keithconnite (Pd20Te7) was studied in rMS-RPBEl, where its average DOS within approximately ±0.4 eV of the Fermi level equals 0.436 states/eV per atom.